Computed values

BEEF-vdW run on tetragonal Au2GdGe2 (space group I4/mmm) (remark: doubtful: it includes the strain energy of another functional's geometry) finished: formation energy = -0.40 eV/atom